First-principles data

At the DFT (r2SCAN) level, YKSeS (C2/m, monoclinic) shows an enthalpy of formation of -2.09 eV/atom.